Simulation summary

At the HSE06 hybrid DFT level, monoclinic ordered Ge₀.₇₅Si₀.₂₅ in #11 shows a shortest distance between non-H atoms of 2.386 Å. At the HSE06 hybrid DFT level, Si in P21/m shows a shortest distance between non-H atoms of 2.281 Å. According to r2SCAN meta-GGA, Sn3Ge2Si in Cm has a shortest distance between non-H atoms of 2.407 Å. At the HSE06 hybrid DFT level, monoclinic ordered Sn₀.₂Ge₀.₄Si₀.₄ in #12 shows a shortest distance between non-H atoms of 2.354 Å.